Simulation summary

- W diffusion in Ru (bulk): DFT-r2SCAN (remark: this method missed its lab check) W–V pair migration energy (Ru sites) 2.46 eV